Calculated properties

Within r²SCAN+rVV10, cubic ordered In0.875Ga0.125P (No. 216) is found to have a bulk elastic modulus of 72 GPa.

Within r²SCAN, orthorhombic BaCaZn (No. 63) is found to have a bulk elastic modulus of 16 GPa.

tetragonal Mg3BeTe4 (No. 121) was studied in r²SCAN, where its bulk elastic modulus equals 42 GPa.

Ta3Ni5Sb5 (C2) was studied in r²SCAN, where its bulk elastic modulus equals 128 GPa.

Within r²SCAN, hexagonal LiTa3S6 (No. 182) is found to have a bulk elastic modulus of 53 GPa.

Within GGA-PBEsol, LiTl8YCu6F24 (Pm-3) is found to have a bulk elastic modulus of 56 GPa.

trigonal KLa2AsSe2 (No. 164) was studied in r²SCAN+rVV10, where its bulk elastic modulus equals 44 GPa.

Within r²SCAN, cubic BeCo2O4 (No. 227) is found to have a bulk elastic modulus of 247 GPa.

rhombohedral TaVO3 (No. 161) was studied in r²SCAN, where its bulk elastic modulus equals 200 GPa.

Within r²SCAN, MgSc2Ga2O7 (P63mc) is found to have a bulk elastic modulus of 185 GPa.

rhombohedral ordered Ta7Te3.5Se9.5 (No. 146) was studied in r²SCAN, where its bulk elastic modulus equals 53 GPa.

Within r²SCAN, hexagonal Ti8Ta4Sn5C8 (No. 187) is found to have a bulk elastic modulus of 169 GPa.

In4Se3S3 (I41md) was studied in r²SCAN+rVV10, where its bulk elastic modulus equals 52 GPa.

Within r²SCAN, CuV3N2 (P-6m2) is found to have a bulk elastic modulus of 198 GPa.

Within r²SCAN, TiMoN2 (Imm2) is found to have a bulk elastic modulus of 334 GPa.

Within r²SCAN, orthorhombic SrZn12 (No. 46) is found to have a bulk elastic modulus of 72 GPa.

Within r²SCAN+rVV10, monoclinic Sr9B8O7N12 (No. 6) is found to have a bulk elastic modulus of 68 GPa.

Within r²SCAN+rVV10, orthorhombic ordered Ta0.5Nb0.5Si2 (No. 38) is found to have a bulk elastic modulus of 169 GPa.

orthorhombic RhTaO4 (No. 65) was studied in r²SCAN, where its bulk elastic modulus equals 254 GPa.

rhombohedral GaSeI (No. 160) was studied in r²SCAN+D4, where its bulk elastic modulus equals 25 GPa.

Within r²SCAN+U, monoclinic Ca11Co8PdGe12O48 (No. 5) is found to have a bulk elastic modulus of 139 GPa.

monoclinic ordered Sr2.5Ca0.5Ir2O9 (No. 7) was studied in r²SCAN, where its bulk elastic modulus equals 44 GPa.

Within r²SCAN, ZrV26 (Im-3m) is found to have a bulk elastic modulus of 144 GPa.

orthorhombic CsC8 (No. 65) was studied in r²SCAN, where its bulk elastic modulus equals 102 GPa.